Simulation summary

At the RPBE level, an ordered alloy with Os substituting for 1 of 16 Ru atoms in Ru [P6₃/mmc] (neutral Ru15Os cell of symmetry P-6m2, in tension along [0001], other stresses relaxed) shows a true tensile stress σ at ε = 10.5% of 39.3 GPa, a true tensile stress σ at ε = 11.1% of 38.9 GPa, a true tensile stress σ at ε = 12.5% of 38.4 GPa and a true tensile stress σ at ε = 15% of 37.0 GPa.
According to r²SCAN on HSE06 geometries, a complex of a Ga-for-Zr substitution and a La-for-Zr substitution in monoclinic ZrO₂ [P2₁/c] (charge -1, spin 1/2, about C1 symmetry, nucleus: La with 7 O at 2.24 to 2.52 Å, part of the defect, 4.44 Å from the atom with the most spin) (remark: this charge is never the stable one; the isotropic part lacks core polarization) has a ¹³⁹La Fermi contact hyperfine coupling of 99.7 MHz and an axial component T of the ¹³⁹La A-tensor (A∥ = a_iso + 2T) of 22.7 MHz.
At the G0W0@ωB97X-D3(BJ)//ωB97X-D3(BJ) level, gaseous Ni(MeCp)F (name: fluoro(methylcyclopentadienyl)nickel) (remark: not checked against measurements) shows an IE of occupied level 7, numbered from the top with degenerate levels merged of 11.2 eV, an IE of occupied level 8, numbered from the top with degenerate levels merged of 11.6 eV, an IE of occupied level 9, numbered from the top with degenerate levels merged of 11.8 eV, an IE of occupied level 10, numbered from the top with degenerate levels merged of 12.1 eV, an IE of occupied level 11, numbered from the top with degenerate levels merged of 12.5 eV and an IE of occupied level 12, numbered from the top with degenerate levels merged of 12.9 eV.
At the rev-vdW-DF2 level, CH₃CHCHC(CH₃)O on Al/Ru-terminated RuAl(110) (remark: this method missed its lab check on binding energies) shows a harmonic free energy of adsorption at 10 Pa and 200 °C of -0.97 eV, a harmonic free energy of adsorption at 10 Pa and 300 °C of -0.66 eV and a harmonic free energy of adsorption at 10 Pa and 400 °C of -0.36 eV.
According to transition-state theory with Eckart tunneling on r²SCAN-D4//ωB97X-D3(BJ), the gas-phase ligand exchange Sn(CH3)4 + SiH3N(CH3)2 → Sn(N(CH3)2)(CH3)3 + SiH3CH3 (remark: not checked against measurements) has a log10 of the high-pressure-limit rate constant (cm³ molecule⁻¹ s⁻¹) at 100 °C of -38.8, a log10 of the high-pressure-limit rate constant (cm³ molecule⁻¹ s⁻¹) at 200 °C of -34.0, a log10 of the high-pressure-limit rate constant (cm³ molecule⁻¹ s⁻¹) at 300 °C of -30.9 and a log10 of the high-pressure-limit rate constant (cm³ molecule⁻¹ s⁻¹) at 400 °C of -28.6.
At the HISS level, oxygen-vacancy–sulfur complex near the interface of an amorphous Al₂O₃ film on amorphous InGaZnO₄ (0.6 Å into the amorphous Al2O3 from interface 1) (remark: one site in one model; a metastable level in HSE06; the passivant doesn't stay bonded at the defect; includes a wider rearrangement of the stack; an unsure charge correction; its depth differs with its charge; the same calculation in HSE06 missed its lab check) shows a defect level (+6/+5) above EV of a-InGaZnO₄ of 2.43 eV.
At the harmonic transition-state theory on RPBE//rev-vdW-DF2 level, CH₃CHC(a) → CH₂CHC(a) + H(a) on the Si-terminated (110) face of Mo₅Si₃ shows a log₁₀ of the forward rate constant kf (s⁻¹) at 200 °C of 1.9, a log₁₀ of the forward rate constant kf (s⁻¹) at 300 °C of 3.8, a log₁₀ of the forward rate constant kf (s⁻¹) at 400 °C of 5.2 and a log10 kb (s⁻¹ per site, unit coverages) at 300 °C of 4.7.
At the PBEsol on HSE06 geometries level, a complex of a La-for-Al substitution and a Zr-for-Al substitution in alpha-Al₂O₃ (charge -1, spin 1, about C1 symmetry, nucleus: Al with 6 O at 1.73 to 2.03 Å, 3.32 Å from the atom with the most spin) shows an e²qQ/h of ²⁷Al of -10.8 MHz and a N↑ − N↓ in the atom's Voronoi cell of 0.006 electrons.